Relaxed structures from a DFT study of a Si dangling bond (backed by one Ge, one O and one Si) near the interface of HfO2/SiO2 on Si0.5Ge0.5(001) strained to Si

They can include metastable forms and reference structures, such as a clean host or a free molecule. Learned potentials proposed many of the starting structures, and made any amorphous part.

A reaction's end (Ge40H4Hf33O130Si82, charge +1, net moment 1 μB), relaxed in r2SCAN:
289
Lattice="10.8885 0 0 0 10.8885 0 1.0953 -0.3708 38.3968" pbc="T T T"
O 2.845 2.744 0.03
O 8.311 8.121 0.077
Si 9.463 9.266 0.13
Si 4.034 3.856 0.153
Si 1.972 7.044 0.228
Si 4.039 9.434 0.22
Si 1.592 1.733 0.262
Si 7.214 6.957 0.337
Si 7.484 1.8 0.416
Si 9.12 3.613 0.43
Si 0.205 8.1 1.436
Si 2.833 0.086 1.495
Si 5.647 2.744 1.541
Ge 5.603 8.22 1.529
Si 8.475 0.038 1.569
Si 3.024 5.481 1.577
Ge 0.07 2.791 1.677
Si 8.31 5.402 1.682
Si 4.253 1.376 2.905
Si 9.762 6.786 2.931
Ge 1.537 9.511 2.878
Ge 7.014 9.597 2.938
Ge 1.55 4.191 2.974
Ge 4.312 6.839 3.02
Ge 9.746 1.315 3.104
Ge 6.925 4.085 3.06
Si 5.582 0.02 4.345
Si 2.913 2.738 4.308
Si 8.382 8.164 4.297
Si 8.354 2.732 4.428
Si 0.165 5.484 4.409
Si 2.919 8.221 4.364
Ge 5.629 5.482 4.499
Ge 0.254 10.834 4.455
Ge 6.975 1.349 5.76
Ge 1.61 1.404 5.805
Ge 4.188 4.087 5.796
Si 9.72 4.095 5.792
Ge 1.568 6.837 5.756
Ge 7.062 6.87 5.823
Ge 9.673 9.497 5.787
Si 4.271 9.55 5.775
Si 2.95 0.015 7.2
Si 8.352 0.019 7.184
Ge 5.616 2.735 7.195
Si 11.055 2.729 7.193
Si 8.391 5.446 7.205
Si 2.899 5.497 7.207
Si 5.613 8.194 7.196
Ge 11.073 8.16 7.222
Ge 4.264 1.38 8.633
Si 9.695 1.363 8.572
Ge 1.552 4.108 8.575
Ge 6.997 4.111 8.608
Si 4.274 6.815 8.586
Ge 9.695 6.805 8.647
Ge 7.018 9.537 8.587
Ge 1.567 9.558 8.607
Ge 5.677 0.026 10.049
Si 11.002 -0.016 9.974
Si 8.342 2.697 9.984
Si 2.943 2.809 10.009
Si 5.596 5.454 10.005
Si 2.945 8.174 9.985
Si 8.356 8.197 10.048
Ge 11.081 5.439 10.07
Ge 1.546 1.369 11.243
Ge 9.624 4.07 11.413
Ge 6.972 6.806 11.398
Ge 1.592 6.856 11.432
Ge 4.301 9.515 11.413
Ge 7.035 1.391 11.508
Si 4.299 4.119 11.457
Si 9.685 9.544 11.451
Si 2.923 0.087 12.664
Ge 11.049 2.641 12.724
Si 2.973 5.513 12.833
Si 8.301 5.465 12.841
Si 11.055 8.189 12.814
Si 8.336 -0.051 12.927
Si 5.624 2.749 12.891
Ge 5.671 8.174 12.926
Ge 1.551 4.079 14.026
Ge 1.615 9.606 14.046
Si 4.245 1.316 14.167
Si 9.696 6.821 14.175
Ge 9.745 1.286 14.262
Ge 6.964 4.118 14.33
Ge 4.204 6.882 14.384
Ge 7.032 9.524 14.489
Si 2.638 2.515 15.389
Si 10.902 5.224 15.369
Si 0.544 0.188 15.534
Si 8.703 2.972 15.517
Si 3.262 8.793 15.548
Si 5.057 10.446 15.532
Si 5.837 5.772 15.674
Si 8.264 7.831 15.786
O 1.564 1.4 15.918
O 9.818 4.106 15.95
O 7.055 6.778 16.073
H 0.769 5.872 16.459
O 3.094 3.307 16.727
O 8.176 2.199 16.846
H 5.304 0.038 16.921
O 11.21 10.266 16.935
O 2.495 8.681 17.013
O 5.115 5.432 17.082
O 8.954 8.062 17.256
Si 1.297 9.365 17.899
O 6.498 3.573 18.212
Si 2.612 3.365 18.28
O 10.053 5.896 18.317
Si 7.872 2.725 18.354
O 1.089 3.968 18.375
Si 5.326 4.653 18.48
Si 9.81 7.484 18.529
O 11.247 8.228 18.554
O 9.254 3.46 18.818
O 2.695 1.876 18.875
O 3.84 4.194 18.968
Si 10.531 4.481 18.98
O 1.983 10.249 19.057
O 7.445 1.514 19.303
O 5.956 5.581 19.64
Si 2.095 0.764 19.872
O 9.02 7.738 19.945
O 0.597 1.295 20.227
O 6.69 10.075 20.31
O 10.765 4.73 20.545
Si 7.553 0.55 20.588
O 9.155 0.274 20.743
O 2.97 0.597 21.209
Si 6.418 5.193 21.151
Si 10.41 1.043 21.385
O 7.865 4.532 21.391
Si 9.226 7.998 21.545
Hf 6.027 8.81 21.653
O 5.319 4.155 21.775
O 6.42 6.669 21.843
O 10.408 8.953 21.882
O 7.11 1.21 21.983
O 3.289 5.76 21.99
O 10.052 2.426 22.228
Hf 9.749 4.472 22.161
O 4.175 8.235 22.198
O 9.349 6.586 22.395
O 7.895 8.585 22.379
O 2.882 3.146 22.502
Si 3.921 4.369 22.528
O 1.579 7.695 22.474
O 11.051 0.28 22.664
Si 3.044 7.188 22.694
O 5.414 10.289 22.909
Hf 3.182 1.04 23.13
Hf 0.719 9.233 23.442
O 11.324 4.822 23.47
O 2.607 9.958 23.612
Hf 7.616 6.65 23.665
Hf 6.607 0.855 23.873
O 4.935 1.969 23.919
O 1.613 1.815 24.057
O 6.503 5.021 24.144
O 3.869 4.608 24.183
Hf 10.46 1.54 24.29
O 8.435 1.989 24.335
O 8.891 4.872 24.27
O 3.378 7.215 24.37
O 5.911 7.629 24.361
Hf 1.874 3.831 24.5
Hf 4.462 9.201 24.456
O 11.493 7.83 24.981
Hf 10.461 6.035 25.064
O 8.766 7.461 25.115
O 10.663 10.602 25.06
O 6.246 10.153 25.223
Hf 7.532 3.614 25.338
Hf 5.07 5.933 25.309
O 3.741 0.343 25.379
O 11.026 3.08 25.583
O 1.411 5.483 25.794
O 6.611 1.677 25.88
Hf 4.573 2.208 26.054
O 2.744 3.012 26.224
O 5.618 4.019 26.253
Hf 2.184 7.321 26.334
O 3.743 8.777 26.357
O 6.731 6.276 26.646
O 3.79 6.031 26.833
O 8.63 9.772 26.85
O 9.818 5.995 26.936
Hf 6.845 -0.245 27.088
Hf 8.327 7.59 27.111
Hf 10.549 10.422 27.113
O 1.481 0.779 27.174
O 8.025 3.76 27.231
O 1.306 9.121 27.192
Hf 3.045 10.478 27.228
O 9.951 1.456 27.355
Hf 0.965 2.718 27.48
O 4.718 0.889 27.678
O 6.526 8.812 27.883
Hf 6.536 4.917 28.214
O 10.001 7.945 28.348
O 1.968 6.902 28.395
O 7.294 1.132 28.52
O 10.417 3.914 28.529
O 2.269 3.791 28.644
Hf 8.903 2.496 28.7
O 4.932 3.662 28.77
Hf 3.403 5.473 28.813
O 8.05 6.172 28.873
Hf 9.982 5.855 29.075
O 5.251 6.385 29.172
O 2.796 9.719 29.188
O 10.647 10.335 29.199
Hf 0.86 8.513 29.3
Hf 5.625 1.88 29.526
O 0.952 1.867 29.673
O 7.324 3.469 29.728
Hf 5.796 8.323 29.712
O 5.436 10.477 29.98
O 3.758 1.504 30.225
O 11.093 6.939 30.443
Hf 2.386 2.967 30.521
O 9.302 1.881 30.599
O 2.935 5.114 30.704
O 7.411 8.199 30.695
Hf 3.633 10.358 30.838
Hf 10.925 0.491 30.906
O 9.561 4.665 31.064
O 4.43 8.464 31.212
O 0.948 9.362 31.211
O 5.878 2.503 31.565
Hf 7.954 3.241 31.713
O 1.974 0.858 31.927
O 1.083 3.691 31.972
Si 10.603 4.503 32.276
Si 7.736 8.405 32.262
O 3.527 3.381 32.396
O 7.104 4.925 32.405
O 9.196 7.846 32.539
Hf 11.187 7.867 32.457
O 9.907 0.091 32.601
O 2.417 7.214 32.585
O 7.484 9.953 32.633
Si 4.857 2.602 32.836
Hf 2.538 5.185 32.773
O 11.258 5.812 32.947
O 7.832 1.709 32.96
O 3.244 9.838 33.021
O 6.525 7.591 33.081
Si 8.433 0.245 33.239
O 4.287 1.123 33.224
Si 2.777 0.475 33.311
O 4.749 5.942 33.265
Hf 4.083 7.952 33.272
O 9.791 3.577 33.378
Si 6.399 5.938 33.411
O 5.461 3.324 34.174
O 11.226 8.713 34.261
O 1.951 0.774 34.633
O 2.459 5.192 34.742
O 7.207 5.839 34.832
O 8.287 0.061 34.867
Si 10.006 3.429 35.034
O 3.446 7.613 35.142
O 11.528 2.876 35.397
O 8.811 2.51 35.586
O 9.671 4.91 35.577
O 9.285 7.463 35.584
O 3.507 2.54 35.668
Si 5.133 2.797 35.693
Si 10.786 8.131 35.686
O 6.216 1.569 35.84
Si 1.977 1.951 35.752
Si 8.517 6.05 35.776
Si 2.469 6.449 35.752
Si 7.828 1.241 35.864
O 11.854 6.979 36.072
O 10.835 9.212 36.941
O 5.464 3.791 36.955
O 1.885 1.25 37.218
O 2.898 5.874 37.223
O 7.914 5.952 37.289
O 8.153 0.775 37.374
H 5.739 9.614 37.377
H 10.702 3.674 37.504
O 4.013 7.943 38.218

A reaction's end (Ge40H4Hf33O130Si82, charge +1, net moment 1 μB), relaxed in r2SCAN:
289
Lattice="10.8885 0 0 0 10.8885 0 1.0953 -0.3708 38.3968" pbc="T T T"
O 2.836 2.752 0.024
O 8.302 8.128 0.069
Si 9.458 9.269 0.136
Si 4.03 3.859 0.159
Si 1.968 7.052 0.234
Si 4.031 9.44 0.226
Si 1.586 1.739 0.266
Si 7.207 6.963 0.342
Si 7.482 1.806 0.419
Si 9.113 3.618 0.432
Si 0.199 8.103 1.433
Si 2.826 0.093 1.493
Si 5.642 2.747 1.537
Ge 5.595 8.222 1.527
Si 8.475 0.044 1.565
Si 3.025 5.491 1.573
Ge 0.063 2.794 1.676
Si 8.302 5.408 1.679
Si 4.248 1.382 2.905
Si 9.755 6.79 2.932
Ge 1.533 9.514 2.879
Ge 7.009 9.603 2.934
Ge 1.544 4.201 2.967
Ge 4.311 6.843 3.029
Ge 9.741 1.318 3.11
Ge 6.921 4.087 3.062
Si 5.577 0.024 4.337
Si 2.907 2.752 4.292
Si 8.377 8.172 4.285
Si 8.346 2.734 4.418
Si 0.162 5.49 4.403
Si 2.914 8.226 4.353
Ge 0.249 10.836 4.447
Ge 5.629 5.485 4.493
Ge 1.606 1.419 5.788
Ge 6.967 1.355 5.761
Ge 4.179 4.092 5.792
Si 9.712 4.098 5.785
Ge 1.56 6.848 5.753
Ge 7.065 6.878 5.818
Ge 9.663 9.503 5.786
Si 4.265 9.556 5.769
Si 2.946 0.038 7.175
Si 8.344 0.024 7.173
Ge 5.601 2.738 7.18
Si 11.044 2.729 7.177
Si 2.892 5.506 7.186
Si 8.392 5.454 7.193
Si 5.614 8.2 7.178
Ge 11.06 8.161 7.207
Ge 4.257 1.386 8.636
Si 9.687 1.367 8.568
Ge 1.54 4.115 8.555
Ge 6.99 4.114 8.588
Si 4.27 6.823 8.566
Ge 7.015 9.539 8.584
Ge 1.55 9.589 8.57
Ge 9.693 6.805 8.654
Si 2.957 8.229 9.919
Ge 5.676 0.032 10.032
Si 10.988 -0.016 9.965
Si 8.335 2.709 9.965
Si 2.911 2.813 9.984
Si 5.597 5.463 9.979
Si 8.348 8.195 10.037
Ge 11.083 5.431 10.061
Ge 1.535 1.367 11.245
Si 4.303 4.097 11.417
Ge 9.603 4.081 11.418
Ge 6.969 6.799 11.399
Ge 1.589 6.93 11.355
Ge 4.293 9.53 11.403
Ge 7.039 1.392 11.495
Si 9.678 9.533 11.45
Si 2.909 0.081 12.649
Ge 10.941 2.561 12.696
Si 3.159 5.723 12.69
Si 8.287 5.458 12.85
Si 11.06 8.187 12.815
Si 8.312 -0.075 12.918
Si 5.614 2.746 12.864
Ge 5.653 8.172 12.902
H 1.801 5 13.162
Si 4.261 1.295 14.135
Ge 1.603 9.614 14.051
Ge 1.311 3.885 14.224
Si 9.684 6.829 14.178
Ge 9.691 1.243 14.307
Ge 6.921 4.107 14.323
Ge 4.21 6.914 14.45
Ge 7.013 9.508 14.492
Si 2.707 2.444 15.423
Si 0.532 0.175 15.547
Si 8.602 2.922 15.527
Si 10.767 5.239 15.502
Si 5.058 10.448 15.536
Si 3.249 8.829 15.559
Si 5.837 5.758 15.687
Si 8.255 7.832 15.787
O 1.581 1.374 15.931
O 9.656 4.107 15.982
O 7.064 6.756 16.076
O 3.144 3.263 16.743
H 5.3 0.065 16.917
O 8.114 2.14 16.866
O 2.496 8.698 17.025
O 11.201 10.267 16.956
O 5.1 5.447 17.094
O 8.956 8.051 17.255
Si 1.294 9.37 17.917
O 6.498 3.596 18.201
Si 2.624 3.349 18.29
O 1.095 3.947 18.345
O 10.1 5.882 18.263
Si 7.852 2.72 18.365
Si 5.322 4.665 18.49
Si 9.823 7.467 18.519
O 11.251 8.222 18.559
O 9.252 3.45 18.789
O 2.706 1.867 18.895
O 3.837 4.198 18.976
Si 10.537 4.463 18.962
O 1.978 10.248 19.077
O 7.408 1.544 19.346
O 5.952 5.587 19.65
Si 2.1 0.76 19.897
O 9.033 7.692 19.938
O 0.606 1.302 20.246
O 6.691 10.074 20.317
O 10.759 4.721 20.522
Si 7.553 0.548 20.604
O 9.16 0.283 20.715
O 2.978 0.586 21.227
Si 6.424 5.194 21.158
Si 10.404 1.044 21.39
O 7.872 4.532 21.384
Si 9.239 7.985 21.536
Hf 6.031 8.812 21.669
O 5.327 4.153 21.78
O 6.428 6.669 21.849
O 10.425 8.944 21.854
O 7.133 1.19 22.012
O 3.296 5.754 21.991
O 10.048 2.427 22.23
Hf 9.757 4.471 22.16
O 4.176 8.232 22.185
O 9.362 6.581 22.397
O 7.911 8.58 22.369
O 2.895 3.139 22.51
Si 3.929 4.366 22.535
O 1.583 7.687 22.475
O 11.024 0.27 22.671
Si 3.051 7.185 22.693
O 5.411 10.29 22.922
Hf 3.193 1.035 23.151
Hf 0.718 9.226 23.439
O 11.331 4.815 23.465
O 2.603 9.951 23.617
Hf 7.626 6.651 23.668
Hf 6.613 0.848 23.899
O 4.946 1.972 23.934
O 1.61 1.807 24.052
O 6.51 5.024 24.144
O 3.873 4.61 24.187
Hf 10.459 1.534 24.301
O 8.438 1.987 24.348
O 8.898 4.868 24.266
O 3.386 7.217 24.368
O 5.917 7.634 24.355
Hf 1.878 3.825 24.503
Hf 4.462 9.199 24.467
O 11.496 7.825 24.978
Hf 10.466 6.03 25.066
O 8.773 7.459 25.118
O 10.665 10.595 25.066
O 6.246 10.147 25.238
Hf 7.536 3.614 25.342
Hf 5.077 5.935 25.31
O 3.743 0.341 25.378
O 11.032 3.079 25.585
O 1.417 5.48 25.791
O 6.617 1.674 25.896
Hf 4.58 2.208 26.071
O 2.748 3.006 26.224
O 5.622 4.02 26.25
Hf 2.187 7.318 26.337
O 3.746 8.774 26.363
O 6.736 6.274 26.645
O 3.794 6.029 26.832
O 9.825 5.993 26.937
O 8.63 9.77 26.857
Hf 6.843 -0.251 27.107
Hf 8.331 7.589 27.117
Hf 10.549 10.418 27.12
O 1.483 0.775 27.174
O 8.031 3.759 27.233
O 1.308 9.117 27.195
Hf 3.045 10.474 27.235
O 9.953 1.454 27.356
Hf 0.967 2.714 27.487
O 4.722 0.876 27.682
O 6.53 8.802 27.89
Hf 6.541 4.914 28.216
O 10.004 7.944 28.349
O 1.972 6.899 28.395
O 7.3 1.129 28.531
O 10.422 3.912 28.531
O 2.275 3.785 28.644
Hf 8.908 2.494 28.706
O 4.939 3.65 28.759
Hf 3.405 5.469 28.815
O 8.054 6.172 28.872
Hf 9.986 5.853 29.081
O 5.255 6.376 29.174
O 2.796 9.719 29.192
O 10.649 10.333 29.203
Hf 0.863 8.511 29.306
Hf 5.631 1.878 29.536
O 0.955 1.864 29.671
O 7.328 3.471 29.73
Hf 5.798 8.315 29.719
O 5.44 10.472 29.982
O 3.762 1.502 30.225
O 11.098 6.936 30.444
Hf 2.387 2.964 30.526
O 9.309 1.882 30.601
O 2.94 5.109 30.704
O 7.413 8.192 30.699
Hf 3.638 10.356 30.843
Hf 10.929 0.489 30.913
O 9.564 4.668 31.061
O 4.429 8.461 31.212
O 0.948 9.36 31.215
O 5.879 2.507 31.567
Hf 7.957 3.244 31.72
O 1.976 0.858 31.927
O 1.083 3.69 31.972
Si 10.604 4.504 32.277
Si 7.738 8.401 32.267
O 3.527 3.378 32.398
O 7.103 4.927 32.404
O 9.198 7.842 32.539
Hf 11.19 7.867 32.467
O 9.908 0.09 32.603
O 2.419 7.212 32.586
O 7.486 9.951 32.631
Si 4.858 2.602 32.841
Hf 2.54 5.184 32.78
O 11.26 5.812 32.949
O 7.832 1.705 32.955
O 3.244 9.838 33.02
O 6.525 7.59 33.085
Si 8.433 0.244 33.241
O 4.29 1.119 33.219
Si 2.778 0.475 33.313
O 4.749 5.941 33.266
Hf 4.083 7.95 33.28
O 9.787 3.579 33.375
Si 6.399 5.936 33.416
O 5.462 3.324 34.176
O 11.225 8.716 34.264
O 1.951 0.774 34.632
O 2.46 5.193 34.745
O 7.207 5.837 34.834
O 8.284 0.06 34.867
Si 10.004 3.43 35.034
O 3.443 7.612 35.143
O 11.527 2.877 35.389
O 8.808 2.508 35.578
O 9.669 4.911 35.575
O 9.283 7.464 35.58
O 3.506 2.539 35.662
Si 5.133 2.797 35.699
Si 10.783 8.133 35.692
O 6.214 1.567 35.838
Si 1.976 1.952 35.754
Si 8.516 6.051 35.781
Si 2.467 6.448 35.759
Si 7.826 1.24 35.868
O 11.85 6.977 36.067
O 10.835 9.213 36.943
O 5.463 3.792 36.957
O 1.882 1.253 37.218
O 2.895 5.877 37.228
O 7.912 5.954 37.291
O 8.155 0.777 37.375
H 5.738 9.621 37.386
H 10.697 3.672 37.504
O 4.001 7.954 38.212

A reaction's end (Ge40H4Hf33O130Si82, charge +1, net moment 1 μB), relaxed in HSE06:
289
Lattice="10.8885 0 0 0 10.8885 0 1.0953 -0.3708 38.3968" pbc="T T T"
O 2.848 2.73 0.051
O 8.314 8.114 0.098
Si 9.463 9.257 0.14
Si 4.032 3.843 0.164
Si 1.97 7.044 0.232
Si 4.034 9.433 0.228
Si 1.596 1.721 0.272
Si 7.213 6.955 0.346
Si 7.478 1.794 0.431
Si 9.109 3.603 0.448
Si 0.203 8.092 1.442
Si 2.834 0.082 1.506
Ge 5.599 8.217 1.532
Si 8.473 0.029 1.572
Si 5.642 2.736 1.553
Si 3.019 5.475 1.575
Ge 0.067 2.783 1.679
Si 8.305 5.398 1.69
Si 4.251 1.37 2.914
Si 9.761 6.778 2.933
Ge 1.535 9.503 2.881
Ge 7.011 9.591 2.941
Ge 1.546 4.187 2.973
Ge 4.309 6.831 3.02
Ge 9.743 1.306 3.106
Ge 6.921 4.079 3.066
Si 5.578 0.013 4.347
Si 2.909 2.734 4.307
Si 8.381 8.156 4.294
Si 8.354 2.727 4.428
Si 0.161 5.477 4.41
Si 2.918 8.216 4.364
Ge 5.624 5.478 4.503
Ge 0.253 10.826 4.458
Ge 6.974 1.344 5.758
Ge 1.608 1.4 5.805
Ge 4.182 4.082 5.796
Si 9.717 4.089 5.792
Ge 1.566 6.831 5.753
Ge 7.061 6.866 5.823
Si 4.269 9.544 5.775
Ge 9.669 9.491 5.786
Si 2.949 0.01 7.197
Si 8.351 0.015 7.182
Ge 5.614 2.73 7.192
Si 11.051 2.724 7.19
Si 8.39 5.439 7.202
Si 2.896 5.495 7.206
Si 5.61 8.19 7.193
Ge 11.071 8.154 7.22
Ge 4.263 1.377 8.631
Si 9.693 1.359 8.567
Ge 1.548 4.104 8.57
Ge 6.995 4.106 8.604
Si 4.272 6.812 8.582
Ge 9.693 6.799 8.645
Ge 7.016 9.533 8.582
Ge 1.566 9.554 8.603
Ge 5.677 0.023 10.046
Si 10.998 -0.02 9.966
Si 8.341 2.692 9.978
Si 2.943 2.808 10.005
Si 5.592 5.451 9.997
Si 2.946 8.171 9.979
Si 8.355 8.195 10.043
Ge 11.081 5.435 10.068
Ge 1.544 1.365 11.232
Si 4.298 4.118 11.449
Ge 9.621 4.067 11.408
Ge 6.968 6.804 11.387
Ge 1.593 6.855 11.427
Ge 4.301 9.511 11.409
Si 9.684 9.542 11.443
Ge 7.035 1.389 11.505
Si 2.923 0.087 12.655
Ge 11.046 2.634 12.716
Si 2.978 5.514 12.825
Si 8.298 5.465 12.83
Si 11.051 8.187 12.803
Si 8.337 -0.057 12.918
Si 5.619 2.748 12.881
Ge 5.672 8.17 12.921
Ge 1.552 4.078 14.01
Ge 1.615 9.603 14.033
Si 4.243 1.315 14.156
Si 9.691 6.822 14.162
Ge 9.743 1.28 14.255
Ge 6.96 4.12 14.315
Ge 4.207 6.882 14.381
Ge 7.034 9.519 14.48
Si 10.894 5.221 15.348
Si 2.636 2.514 15.377
Si 0.548 0.187 15.521
Si 8.697 2.973 15.5
Si 3.266 8.796 15.533
Si 5.058 10.444 15.513
Si 5.844 5.772 15.668
Si 8.266 7.829 15.78
O 1.563 1.4 15.894
O 9.809 4.107 15.919
O 7.06 6.778 16.063
H 0.754 5.864 16.445
O 3.082 3.303 16.717
O 8.166 2.209 16.831
H 5.307 0.033 16.902
O 11.222 10.27 16.924
O 2.506 8.69 17.001
O 5.131 5.423 17.076
O 8.961 8.06 17.246
Si 1.309 9.372 17.885
O 6.491 3.559 18.221
Si 7.873 2.726 18.342
Si 2.605 3.37 18.269
O 10.069 5.908 18.316
O 1.088 3.98 18.371
Si 5.327 4.646 18.474
Si 9.822 7.494 18.52
O 11.256 8.238 18.536
O 9.249 3.477 18.792
O 2.68 1.886 18.871
O 3.837 4.195 18.949
Si 10.53 4.488 18.972
O 1.993 10.255 19.044
O 7.471 1.509 19.291
O 5.952 5.57 19.638
Si 2.091 0.767 19.863
O 9.04 7.752 19.938
O 0.59 1.277 20.223
O 6.688 10.08 20.297
O 10.748 4.718 20.537
Si 7.554 0.55 20.579
O 9.151 0.271 20.751
O 2.967 0.611 21.197
Si 6.407 5.192 21.151
Si 10.407 1.038 21.384
O 7.849 4.535 21.404
Si 9.225 7.994 21.54
Hf 6.023 8.809 21.633
O 5.304 4.165 21.777
O 6.406 6.669 21.837
O 10.396 8.946 21.912
O 7.102 1.209 21.969
O 3.28 5.771 21.999
O 10.053 2.421 22.223
Hf 9.739 4.471 22.159
O 4.178 8.24 22.198
O 9.339 6.58 22.382
O 7.886 8.571 22.359
O 2.877 3.162 22.51
Si 3.912 4.382 22.534
O 1.585 7.713 22.476
O 11.049 0.281 22.663
Si 3.046 7.201 22.698
O 5.436 10.273 22.908
Hf 3.167 1.049 23.119
Hf 0.723 9.242 23.449
O 11.304 4.817 23.474
O 2.616 9.97 23.606
Hf 7.608 6.652 23.657
Hf 6.605 0.859 23.861
O 4.921 1.954 23.908
O 1.604 1.827 24.045
O 3.865 4.618 24.185
O 6.499 5.027 24.153
Hf 10.459 1.551 24.282
O 8.43 1.997 24.331
O 8.882 4.878 24.266
O 3.379 7.228 24.37
O 5.909 7.626 24.369
Hf 1.867 3.839 24.504
Hf 4.467 9.207 24.456
O 11.489 7.837 24.983
Hf 10.453 6.041 25.059
O 8.76 7.452 25.11
O 10.665 10.619 25.061
O 6.244 10.167 25.224
Hf 7.525 3.621 25.343
Hf 5.07 5.934 25.318
O 3.735 0.345 25.388
O 11.029 3.077 25.585
O 1.403 5.494 25.783
O 6.602 1.688 25.86
Hf 4.566 2.203 26.04
O 2.738 3.014 26.218
O 5.612 4.021 26.258
Hf 2.182 7.327 26.335
O 3.734 8.786 26.353
O 6.727 6.278 26.655
O 3.782 6.04 26.835
O 8.635 9.775 26.849
O 9.814 6.003 26.934
Hf 6.852 -0.239 27.085
Hf 8.329 7.589 27.11
Hf 10.554 10.435 27.114
O 1.483 0.781 27.183
O 8.013 3.761 27.238
O 1.306 9.128 27.198
Hf 3.045 10.481 27.236
O 9.956 1.464 27.368
Hf 0.962 2.719 27.484
O 4.717 0.904 27.674
O 6.537 8.824 27.889
Hf 6.537 4.925 28.223
O 10.002 7.938 28.349
O 1.964 6.905 28.392
O 7.288 1.144 28.512
O 10.413 3.919 28.53
O 2.269 3.79 28.645
Hf 8.899 2.504 28.704
O 4.936 3.681 28.79
Hf 3.403 5.476 28.815
O 8.052 6.179 28.873
Hf 9.984 5.864 29.071
O 5.244 6.399 29.172
O 2.797 9.721 29.197
O 10.649 10.333 29.196
Hf 0.859 8.516 29.3
Hf 5.623 1.887 29.526
O 0.951 1.872 29.687
O 7.323 3.469 29.737
Hf 5.801 8.335 29.716
O 5.431 10.481 29.97
O 3.761 1.51 30.229
O 11.09 6.943 30.442
Hf 2.387 2.973 30.525
O 9.293 1.873 30.595
O 2.925 5.111 30.701
O 7.41 8.216 30.705
Hf 3.637 10.367 30.843
Hf 10.92 0.489 30.906
O 9.569 4.646 31.087
O 4.444 8.482 31.222
O 0.933 9.361 31.21
O 5.885 2.494 31.574
Hf 7.957 3.239 31.721
O 1.977 0.848 31.93
O 1.098 3.69 31.987
Si 10.616 4.493 32.294
Si 7.745 8.412 32.269
O 3.542 3.392 32.388
O 7.109 4.92 32.424
O 9.203 7.851 32.535
Hf 11.191 7.864 32.46
O 9.911 0.097 32.604
O 2.43 7.217 32.588
O 7.495 9.955 32.65
Si 4.859 2.601 32.839
Hf 2.547 5.191 32.775
O 11.272 5.811 32.941
O 7.848 1.711 32.969
O 3.252 9.843 33.024
O 6.542 7.592 33.087
Si 8.444 0.249 33.249
O 4.28 1.128 33.222
Si 2.776 0.474 33.314
O 4.767 5.955 33.275
Hf 4.094 7.956 33.277
O 9.821 3.575 33.407
Si 6.414 5.943 33.421
O 5.452 3.313 34.183
O 11.222 8.703 34.267
O 1.952 0.776 34.634
O 2.47 5.207 34.742
O 7.22 5.846 34.84
O 8.299 0.064 34.875
Si 10.023 3.424 35.058
O 3.46 7.622 35.146
O 11.541 2.87 35.431
O 8.831 2.5 35.601
O 9.672 4.9 35.602
O 9.3 7.451 35.599
O 3.515 2.521 35.683
Si 5.138 2.783 35.701
Si 10.795 8.126 35.695
O 6.229 1.566 35.84
Si 1.986 1.937 35.767
Si 8.525 6.045 35.79
Si 2.485 6.459 35.753
Si 7.84 1.24 35.874
O 11.873 6.987 36.077
O 5.465 3.769 36.968
O 10.837 9.201 36.954
O 1.903 1.225 37.226
O 2.909 5.885 37.224
O 7.915 5.954 37.298
O 8.15 0.78 37.387
H 5.727 9.612 37.382
H 10.68 3.66 37.519
O 4.001 7.949 38.239
